Computed values

trigonal NH4Ga4F12 [P3m1], (11-21) slab; r2SCAN meta-GGA (remark: perhaps lowered by a distortion); surface energy per unit area: 0.2 J/m²
orthorhombic NiCrO4 [Cmcm], (010) slab; r2SCAN meta-GGA; surface energy per unit area: 0.8 J/m²
orthorhombic Na7Ca2Pd [Cmcm], (101) slab; r2SCAN meta-GGA; surface energy per unit area: 0.3 J/m²
CuAu-ordered GaAlN2 [P-4m2], (112) surface; r2SCAN meta-GGA; surface energy per unit area: 2.3 J/m²
monoclinic Gd2Fe3Ni7 [P2/m], (10-1) slab; r2SCAN meta-GGA; surface energy per unit area: 1.9 J/m²
monoclinic TlSc3Te5 [C2/m], (101) slab; r2SCAN meta-GGA (remark: may be polar); surface energy per unit area: 0.4 J/m²
tetragonal Mn3Cu2As3 [I4/mmm], (114) slab; r2SCAN meta-GGA; surface energy per unit area: 0.8 J/m²
rhombohedral Al5CN4 [R3m], (11-23) slab; r2SCAN meta-GGA; surface energy per unit area: 2.1 J/m²